[r2SCAN] a-InGaZnO₄ obtained at a quenching rate of 3 K ps⁻¹, nearest metal to an H on metal at an O vacancy holding one H (charge +1) (remark: such values missed their lab check; a learned potential made the glass; most sites include a lasting rearrangement of the glass): ⁷¹Ga nuclear quadrupole coupling constant C_Q (mean absolute value, 9 sites with Ga in that position) = 16.5 MHz, lowest gallium-71 quadrupolar coupling magnitude C_Q across 9 sites where the atom is gallium = 10.0 MHz, upper end of the range of unsigned ⁷¹Ga quadrupole couplings C_Q at 9 such gallium sites = 21.8 MHz, 1σ dispersion of the absolute quadrupole coupling constant C_Q of gallium-71 over 9 sites occupied by gallium = 3.8 MHz